Computed values

Calculations on NaScO2 in I41/amd with rSCAN yield a calculated bandgap of 4.01 eV.
Calculations on Pb2SiGeN4 in P3m1 (+2% biaxial strain in the (0001) plane) with PET-OMat-S+D3(BJ) (machine-learned potential) yield a cell volume per atom of 16.2 Å3/atom.
Calculations on orthorhombic ZnCdSeTe in Pmm2, no. 25 (uniaxial strain ∥ [010]: +2%) with PBE+D4 yield a harmonic average of the effective mass of holes over crystal directions of 0.158 mₑ, an energy relative to the unstrained structure of 1.779 meV/atom and a uniaxial stress (+ tensile, − compressive) of 0.994 GPa.
With PBE+D3(BJ), we obtain for WMoS2Se2 in P-6m2 a harmonic average of the effective mass of holes over crystal directions of 0.760 mₑ.
With r²SCAN, we obtain for rock salt tin antimonide in Fm-3m, no. 225 (uniaxial strain ∥ [001]: +0.5%) a minimum optical phonon frequency ω_min at the Γ point (imaginary modes negative) of 58.06 cm^-1.
With HSE06, we obtain for a sheet of CdSc2Se4 (on the lattice of MgSc2Se4) a CBM depth below vacuum of 3.80 eV.
Calculations on monoclinic ordered GeS1.25Se0.75 in Cm, no. 8 with PBEsol yield a formation energy of -0.20 eV/atom.
Calculations on monoclinic GdLa2Cd2As6 in C2/m, no. 12 with PBE+U yield a highest spin moment of any atom of 6.900 μ_B.
With PET-OMat-S (machine-learned potential), we obtain for orthorhombic ScFeRh in Imma, no. 74 a cell volume per atom of 15.5 Å3/atom.
Calculations on tetragonal Pb4Al2TaNbO12 in I4/mmm, no. 139 with MACE-MPA-0 (machine-learned potential) yield a bulk modulus of 168 GPa.
With CHGNet 0.3.0+D3(BJ) (machine-learned potential), we obtain for trigonal Zr2GeSiO8 in P3, no. 143 (uniaxial strain ∥ [11-20]: +0.75%) an energy relative to the unstrained structure of 0.113 meV/atom and a uniaxial stress (+ tensile, − compressive) of 0.229 GPa.
Calculations on Au2GaAl3 in Pmmm (at 3 GPa) with revPBE yield a calculated bandgap of 0.00 eV.
With GFN1-xTB (tight binding), we obtain for orthorhombic InAuAl2P4 in Pmm2, no. 25 a Hill shear modulus of 17.11 GPa and an E_VRH of 47.67 GPa.
With PBEsol, we obtain for triclinic mercury thiogallate in P1, no. 1 (remark: doubtful) a mean nearest-neighbor separation of 2.303 angstrom.
With MACE-MPA-0 (machine-learned potential), we obtain for LiLaMo2O8 in I-4 (at 4 GPa) a cell volume per atom of 13.2 Å3/atom.
With PET-OMat-S+D3(BJ) (machine-learned potential), we obtain for orthorhombic La3ReO8 in Cmcm, no. 63 (+3.38% [010]/[100] shear strain) an energy relative to the unstrained structure of 3.506 meV/atom and a shear component of the stress tensor of 2.362 GPa.
With PBE, we obtain for monoclinic Mg4HfSnO8 in P2/m, no. 10 a harmonic average of the effective mass of holes over crystal directions of 2.113 mₑ.
Calculations on monoclinic Ti2VPtGe4 in Pm, no. 6 (P = 4 GPa) with PBE yield an electronic DOS in a window of about ±0.2 eV centered on the Fermi energy of 0.548 states/eV per atom.
Calculations on 3R-calcium digermanide with PBE yield an electronic DOS in a window of about ±0.2 eV centered on the Fermi energy of 0.171 states/eV per atom, a mean carrier speed at the Fermi energy of 4.590 10⁵ m/s, a direction-averaged Drude plasma frequency of 2.010 eV, an intraband plasma frequency ωp (E ∥ ab) of 1.766 eV, an intraband plasma frequency ωp (E ∥ c) of 2.426 eV and a mean ρ0 × λ over crystal directions of 65.10 10⁻¹⁶ Ω m².
With RPBE, we obtain for tetragonal ordered AlAs0.5Sb0.5 in P-4m2, no. 115 an electron effective mass m* of 0.11 mₑ.
With HSE06, we obtain for a nanosheet of ScSbSeTe2 (both in-plane lattice constants changed by +4%) a calculated smallest valence-to-conduction band gap at the same k-point of 1.496 eV.
Calculations on SrNbO2Se in P4/mmm (at 10 GPa) with LDA (remark: doubtful) yield an electronic DOS in a window of about ±0.2 eV centered on the Fermi energy of 0.270 states/eV per atom.
Calculations on orthorhombic HfZrGa in Ima2, no. 46 with LDA yield a calculated bandgap of 0.00 eV.
With r²SCAN, we obtain for cubic trinickel silicide in Pm-3m, no. 221 a mean carrier speed at the Fermi energy of 1.708 10⁵ m/s.